SiO$_{2}$/Si(001) under 1.5% biaxial tension, Si atom (bonded to 3 Si at 2.36 to 2.40 Å; 2.1 Å from the defect's centre; 3.4 Å into the Si from the interface) at a Si vacancy (charge 0; 2.1 Å into the Si from the interface) in a stack; r2SCAN ΔSCF on HSE06 geometries (remark: atoms' shifts narrowly missed their lab check; one small model of the interface; atoms move off their sites; the frozen core made Si's shifts 12% too large in test molecules); E$_{B}$(Si 2p, with defect) − E$_{B}$(Si 2p, same atom without defect): -0.45 eV
4H-SiC(1-100) with an overlayer of SiO$_{2}$, Si atom (bonded to 3 O at 1.62 to 1.67 Å and 1 Si at 2.48 Å; 1.4 Å from the defect's centre; 4.4 Å into the amorphous SiO2 from the interface) at an O vacancy (charge 0; 5.4 Å into the amorphous SiO2 from the interface) in a stack; r2SCAN ΔSCF on HSE06 geometries (remark: atoms' shifts narrowly missed their lab check; one small model of the interface; the frozen core made Si's shifts 12% too large in test molecules); E$_{B}$(Si 2p, with defect) − E$_{B}$(Si 2p, same atom without defect): -0.69 eV